DFT results

* Ru(0001) with a (2×2) overlayer of 0.25 ML O in hcp hollow sites, reaction HfCl4 → HfCl3* + Cl* at a full inhibitor layer of (dimethylamino)trimethylsilane (bound by SiMe3(NMe2) → SiC3H9* + C2H6N*; 1.1 per nm²), cell footprint 1.76 nm², gas pressure set to 10 Pa: transition-state theory on rev-vdW-DF2//r2SCAN+rVV10 (remark: not checked against measurements; the product can fall back, so it assumes a further step that takes 1 s; with estimated vibrations) log10 of net reaction events per site per second at 150 °C, disregarding competing reactions -2.8, log10 of net reaction events per site per second at 250 °C, disregarding competing reactions -2.2, log10 of net reaction events per site per second at 350 °C, disregarding competing reactions -1.9
* clean W(110), reaction Y(MeCp)3 → C18H20Y* + H* (by C-H scission; Y(MeCp)3 = tris(methylcyclopentadienyl)yttrium), supercell area of 1.13 nm²: optB88-vdW//r2SCAN+rVV10 (remark: r2SCAN+rVV10 missed its lab check on barriers; crowded by its periodic images; the adsorbed molecule has a nearly broken bond) energy barrier with respect to the adsorbed state 0.20 eV
* amorphous SiO2 with 4.1 OH per nm², reaction Ru(tmm)(CO)3 → Ru(tmm)(CO)2* + CO (Ru(tmm)(CO)3 = tricarbonyl(trimethylenemethane)ruthenium) at a full inhibitor layer of phenylphosphonic acid (bound by PhPO3H2 + OH* → PC6H6O3* + H2O; 3.4 per nm²), less one molecule per cell,, 1.45 nm² cell, gas at 10 Pa: transition-state theory on rev-vdW-DF2//r2SCAN+rVV10 (remark: not checked against measurements; a higher saddle may lie on the way; an upper limit; from a constrained structure, not a true saddle; one patch of a glass that a learned potential made; the constraint may raise the top; the slab has a lower form; with estimated vibrations) log10 of the rate constant from the adsorbed state in s⁻¹ at 250 °C -21.5
* amorphous MoO3, OH coverage 4.1 nm⁻² (native MoOx model), reaction BuPO3H2* → BuPO3H2 at a full inhibitor layer of butylphosphonic acid (bound by BuPO3H2 + OH* → PC4H10O3* + H2O; 3.4 per nm²), supercell area of 1.46 nm²: optB88-vdW//r2SCAN+rVV10 (remark: r2SCAN+rVV10 missed its lab check on layers' densities and losses; from a constrained structure, not a true saddle; one patch of a glass that a learned potential made) energy barrier to reaction 1.27 eV
* bare TiN(100) surface, reaction [C2H5S2]* + MoCl5 → Cl* + [C2H5S2]MoCl4* at a full inhibitor layer of 1,2-ethanedithiol (bound by ethanedithiol → C2H5S2* + ½ H2; 3.4 per nm²), cell footprint 1.78 nm², gas pressure set to 10 Pa: transition-state theory on optB88-vdW//r2SCAN+rVV10 (remark: not checked against measurements; its electronic state is in doubt; the adsorbed precursor is ionized, so this holds only at about one per cell; the reference layer relaxed to a lower form; with estimated vibrations) log10 of the rate constant from the adsorbed state in s⁻¹ at 400 °C 5.1
* amorphous HfO2 with 6.7×10¹⁴ OH/cm², (dimethylamino)dimethyl(octyl)silane adsorbed, supercell area of 2.39 nm²: rev-vdW-DF2//r2SCAN+rVV10 (remark: not checked against measurements; includes a rearrangement of the surface; one patch of a glass that a learned potential made) energy change on adsorption of the intact molecule (negative if bound) -1.54 eV
* amorphous Al2O3 with 7.2×10¹⁴ OH/cm², reaction [C8H18O3P]* + Mo(CO)6 → [C8H18O3P]Mo(CO)5* + CO at a full inhibitor layer of octylphosphonic acid (bound by OctPO3H2 → OctPO3H2*; 4.5 per nm²), less one molecule per cell,, cell footprint 1.11 nm², gas pressure set to 10 Pa: transition-state theory on r2SCAN+rVV10 (remark: not checked against measurements; one patch of a glass that a learned potential made; the reference layer relaxed to a lower form; the slab has a lower form; with estimated vibrations) Arrhenius E_a of the reaction from the adsorbed state at 250 °C 1.71 eV, log₁₀ of the Arrhenius prefactor for the surface reaction starting from the adsorbed state, in s⁻¹, at 250 °C 12.3, log10 of the rate constant from the adsorbed state in s⁻¹ at 250 °C -4.2, log10 of the backward rate constant (s⁻¹) at 250 °C 10.9, log10 of the reaction probability per impingement at T = 250 °C -15.9
* clean Rh(111), bis(ethylcyclopentadienyl)ruthenium adsorbed on a full inhibitor layer of aniline (bound by aniline → C6H6N* + ½ H2; 3.0 per nm²), supercell area of 0.99 nm²: transition-state theory on optB88-vdW//r2SCAN+rVV10 (remark: not checked against measurements; crowded by its periodic images; its electronic state is in doubt; r2SCAN+rVV10's magnetism here may be an artefact; with estimated vibrations) Arrhenius desorption activation energy of the intact molecule at 250 °C 1.32 eV, lg(k_des/s⁻¹), molecular desorption, T = 150 °C 2.5, lg(k_des/s⁻¹), molecular desorption, T = 250 °C 5.5, lg(k_des/s⁻¹), molecular desorption, T = 350 °C 7.5
* m-ZrO2(-111) hydroxylated with 4.5 bridging OH nm⁻², reaction O-H* + MoCl5 → O-MoCl4* + HCl at a full inhibitor layer of trimethoxy(propyl)silane (bound by Si(nPr)(OMe)3 + H* → SiC5H13O2* + CH4O; 2.3 per nm²), less one molecule per cell,, cell footprint 1.33 nm², gas pressure set to 10 Pa: transition-state theory on optB88-vdW//r2SCAN+rVV10 (remark: not checked against measurements; other bonds change too; with estimated vibrations) log10 of the backward rate constant (s⁻¹) at 400 °C 11.1, log10 of the reaction probability per impingement at T = 400 °C 0.0
* Si(100)-(2×1) surface with one NH2 and one H per dimer and all NH2 groups aligned on one side of the row, reaction N-H* + MoOCl4 → N-MoOCl3* + HCl, cell footprint 1.18 nm², gas pressure set to 10 Pa: transition-state theory on rev-vdW-DF2//r2SCAN+rVV10 (remark: this method missed its lab check on sticking probabilities; an electron probably moves on adsorption; the adsorbed by-product has given its proton to another atom; the path was followed in a higher electronic state) log10 of net reaction events per site per second at 150 °C, disregarding competing reactions 4.2, log10 of net reaction events per site per second at 250 °C, disregarding competing reactions 4.1, log10 of net reaction events per site per second at 350 °C, disregarding competing reactions 3.7, log10 of net reaction events per site per second at 450 °C, disregarding competing reactions 3.1
* clean Cu(111), reaction TiI4 → TiI3* + I* at a full inhibitor layer of butanethiol (bound by BuSH → C4H9S* + ½ H2; 6.1 per nm²), cell footprint 1.48 nm², gas pressure set to 10 Pa: transition-state theory on r2SCAN+rVV10 (remark: not checked against measurements; a surface atom is drawn up, over an unknown barrier; from a constrained structure, not a true saddle; its electronic state is in doubt; with estimated vibrations) log₁₀ of the Arrhenius prefactor for the surface reaction starting from the adsorbed state, in s⁻¹, at 400 °C 13.1, log10 of the rate constant from the adsorbed state in s⁻¹ at 400 °C -7.2
* clean Mo(110), MoCl5 adsorbed on a full inhibitor layer of benzoic acid (bound by PhCOOH → C7H5O2* + ½ H2; 2.0 per nm²), less one molecule per cell,, supercell area of 1.54 nm²: rev-vdW-DF2//r2SCAN+rVV10 (remark: not checked against measurements; the adsorbed precursor has a lower state, perhaps behind a barrier) energy change on adsorption of the intact molecule (negative if bound) -6.20 eV